First-principles data

Within r²SCAN, LaNiPdP2 (P4/nmm) is found to have a density of 7.32 g/cm³, an energy above competing phases of -11 meV/atom, a cohesive energy of 4.99 eV/atom and a states at Fermi level of 0.36 per eV per atom.

KScSe2 (R-3m) was studied in r²SCAN, where its density equals 3.85 g/cm³, its energy above competing phases equals -131 meV/atom and its cohesive energy equals 4.37 eV/atom.